Q: What does PET-MAD-S 1.6 (machine-learned potential) give for orthorhombic Bi2WO6 (space group Aea2) (-1.5% axial strain in the [010] direction)?
A: The strain energy is 0.891 meV atom⁻¹ and the σ (uniaxial, tension positive) is -1.355 GPa.

Task: estimate the PET-OMAD-S (machine-learned potential) result for tetragonal TiPd2 (space group I4/mmm) (+3% axial strain in the [100] direction).
Answer: strain energy -1.673 meV atom⁻¹ and σ (uniaxial, tension positive) -1.139 GPa

Task: estimate the PET-OMat-S (machine-learned potential) result for L12 Mn3Ge (space group Pm-3m) (+2% biaxial strain in the (001) plane, other dimensions held).
Answer: strain energy 11.92 meV atom⁻¹ and direction-averaged in-plane stress σip (positive for tension) 7.859 GPa

Q: What does PET-MAD-S 1.6 (machine-learned potential) give for tetragonal Ti3Pt4 (space group I4/mmm) (+1.6% axial strain in the [100] direction)?
A: The strain energy is 0.328 meV atom⁻¹ and the σ (uniaxial, tension positive) is 0.430 GPa.

Task: estimate the BEEF-vdW result for monoclinic Cs2BaCaZnSe4 (space group Cm) (under biaxial strain of +3% in the (010) plane).
Answer: strain energy 5.861 meV atom⁻¹ and direction-averaged in-plane stress σip (positive for tension) 0.803 GPa

Task: estimate the WC result for delafossite LaCuO2 (space group R-3m) (+1% axial strain in the [11-20] direction).
Answer: strain energy 0.643 meV atom⁻¹ and σ (uniaxial, tension positive) 1.247 GPa

Q: What does MACE-MPA-0+D3(BJ) (machine-learned potential) give for orthorhombic PbCd3Se3Te (space group Pmm2) (under biaxial strain of -1.5% in the (010) plane)?
A: The strain energy is 1.534 meV atom⁻¹ and the direction-averaged in-plane stress σip (positive for tension) is -0.480 GPa.

Q: What does LDA give for Ga2AsSb (space group P3m1) (+1.2% uniaxial strain along [11-20])?
A: The strain energy is 0.981 meV atom⁻¹ and the σ (uniaxial, tension positive) is 1.099 GPa.

Task: estimate the r2SCAN result for ScGa2Al2N5 (space group R3m) (-1% biaxial strain in the (0001) plane).
Answer: strain energy 3.116 meV atom⁻¹ and direction-averaged in-plane stress σip (positive for tension) -4.382 GPa

Q: What does Tersoff (force field) give for zinc-blende SiGe (space group F-43m) (-1.2% biaxial strain in the (110) plane)?
A: The strain energy is 3.749 meV atom⁻¹ and the direction-averaged in-plane stress σip (positive for tension) is -2.395 GPa.

Q: What does vdW-DF2 give for trigonal SnBi4S7 (space group P-3m1) (-2.4% axial strain in the [11-20] direction)?
A: The strain energy is 3.464 meV atom⁻¹ and the σ (uniaxial, tension positive) is -1.576 GPa.

Task: estimate the PBEsol result for Pb5Se4Te (space group C2/m) (+1.5% uniaxial strain along [001], other dimensions held).
Answer: strain energy 1.483 meV atom⁻¹ and σ (uniaxial, tension positive) 1.073 GPa